First-principles data

crystal; case; method; remark; Co 2p3/2 core-level binding energy (CLBE, Fermi-level reference, aligned to one measured peak) [eV]
(111)-oriented CoSi₂ with a bare surface ending in the atomic planes Si, Co, Si; "surface Co atom (bonded to 7 Si, and to As of the adsorbate; 0.4 Å below the adsorbate-free surface's top heavy atom) beside intact adsorbed AsH3, at a coverage of 0.91/nm²"; PBEsol ΔSCF on r²SCAN+rVV10 geometries; "its lab check passed, but had no case like this; its calibration, in a metal, may not carry over"; 778.51
adsorbate-free Co (0001) facet; "surface Co atom (bonded to 9 Co, and to Cl and Mo of the adsorbate; 0.1 Å above the adsorbate-free surface's top heavy atom) beside the adsorbed product of the step MoCl4* → MoCl3* + Cl* (earlier: MoCl5 dissociates at its bond to Cl), at a coverage of 1.19/nm²"; r²SCAN ΔSCF on r²SCAN+rVV10 geometries; "its lab check passed, but had no case like this; its calibration, in a metal, may not carry over; the product may have lower forms; about the mean of a spin-split line"; 778.28